Simulation summary

Crystal & Space group & Theory & Result \\
\hline
RbCu2VO5 & P4mm & DFT (r2SCAN) & largest atomic moment 0.51 μB; magnetisation 0.00 T; lead of parallel spins over the best other order -77 meV per magnetic atom \\
LiCaAl4 & F-43m & DFT (r2SCAN) & net magnetic moment 0.00 μB per atom \\